Co6AgCu (C2/m), neutral Ag vacancy, periodic cell with 32 atoms
functional: vdW-DF-C09
DOS near EF (about ±0.4 eV): 1.231 states/eV per atom
spin polarization ratio near the Fermi energy: -71.25 %
total spin magnetic moment of the cell: 39.89 μB
max. atomic spin moment ms: 1.680 μB

Cu2AlGaSeTe3 (Cm)
functional: N12
remark: doubtful: it includes the strain energy of another functional's geometry
mixing energy relative to Cu2Ga2SeTe3 and Cu2Al2SeTe3 in the Cm structure: -2.132 meV/atom

K4BeP2 (R-3m), (11-20) surface, 8.3 Å film
functional: HSEsol
calculated Eg (direct): 0.815 eV

YScSe2 (P-3m1)
functional: r2SCAN
DOS near EF (about ±0.2 eV): 0.583 states/eV per atom
Fermi-surface average of vF: 4.038 10⁵ m/s